First-principles data

- AlSb [Cmcm]: r2SCAN+D3(BJ) (remark: doubtful: it includes the strain energy of another functional's geometry) total energy per atom referenced to the zinc-blende (B3) structure 255.9 meV atom⁻¹
- FePd3Co3Al [P-4m2]: PET-OMat-S (machine-learned potential) ΔE_f -0.15 eV/atom
- Zn₂Sb [P4/nmm]: DFT (PBEsol) DOS near E_F (about ±0.2 eV) 0.358 states/eV per atom
- Sr₂ScNbO₆ [P4/mmm]: DFT (PBE) calculated minimum direct energy gap 2.494 eV
- PdPTe [Cm]: DFT-LDA ΔE_f -0.21 eV/atom
- Hf₃Mo₃C₂N₄ [P3m1]: PET-MAD-S 1.6 (machine-learned potential) bulk modulus 264 GPa
- orthorhombic silicon diselenide [Ibam], +0.75% biaxial strain in the (001) plane: HSE06@PBE calculated E_g 2.65 eV [experiment: unstrained SiSe2 (phase not stated): band gap = 2.4 eV]
- GeSn₃S₅Se₃ [Pm], +1.6% biaxial strain in the (001) plane, other dimensions held: PBE+D3(BJ) average nearest-neighbor distance 2.578 angstrom, shortest S nearest-neighbour distance 2.461 angstrom, maximum distance from S to its first-shell neighbors 2.632 angstrom
- V4Fe2O9F3 [P1]: r2SCAN meta-GGA max. atomic spin moment m_s 4.090 μB
- WTi3O8 [C222]: PW91 magnetic moment 0.12 Bohr magnetons per atom
- Sc₂In₃AlN₆ [Pm]: DFT-LDA electron band mass 0.47 mₑ
- HfCo₂ [Fd3̄m]: DFT (PBEsol) lowest zone-center optical phonon frequency (negative if imaginary) 109.3 cm^-1